{"compound": "Ba2Zr2S5", "space_group": "P4/mmm", "method": "TASK", "electronic density of states near the Fermi level (within about 0.2 eV) [states/eV per atom]": 0.385}
{"compound": "BaIrPtO6", "space_group": "P312", "method": "GGA-PBEsol", "electronic density of states near the Fermi level (within about 0.2 eV) [states/eV per atom]": 0.713, "spin polarization around the Fermi energy [%]": 9.39, "largest local magnetic moment (spin contribution) [μB]": 0.671}
{"compound": "Ru3Ge", "space_group": "Fm-3m", "method": "GAM", "electronic density of states near the Fermi level (within about 0.2 eV) [states/eV per atom]": 1.116, "mean magnitude of the group velocity on the Fermi surface [10⁵ m/s]": 2.369, "spin polarization around the Fermi energy [%]": 28.48, "largest local magnetic moment (spin contribution) [μB]": 1.674}
{"compound": "Li2CaAg2P2", "space_group": "R-3m", "method": "r²SCAN", "electronic density of states near the Fermi level (within about 0.2 eV) [states/eV per atom]": 0.073}
{"compound": "V5Ge", "space_group": "P-62m", "method": "HISS", "electronic density of states near the Fermi level (within about 0.2 eV) [states/eV per atom]": 0.833}
{"compound": "Ta2N", "space_group": "P-31m", "system": "(0001) biaxial strain, ε = +0.75%", "method": "r²SCAN", "electronic density of states near the Fermi level (within about 0.2 eV) [states/eV per atom]": 0.326, "strain-induced change in total energy [meV/atom]": 2.232, "average of the two in-plane principal stresses (tension taken as positive) [GPa]": 3.780}
{"compound": "PdCu2Al3", "space_group": "P4/mmm", "system": "+0.8% biaxial strain in the (001) plane", "method": "DFT-LDA", "electronic density of states near the Fermi level (within about 0.2 eV) [states/eV per atom]": 0.253}
{"compound": "Ir5Ni", "space_group": "Cmmm", "system": "using the Co5Ni cell parameters", "method": "DFT-LDA", "electronic density of states near the Fermi level (within about 0.2 eV) [states/eV per atom]": 0.863}